DFT results

formula, method, valence offset (film less substrate) [eV], conduction offset (film less substrate) [eV]
"film of Na2S (111) on CdTe (111)A, fit 3", r2SCAN+rVV10 with HSE06 band edges, -1.51, 0.781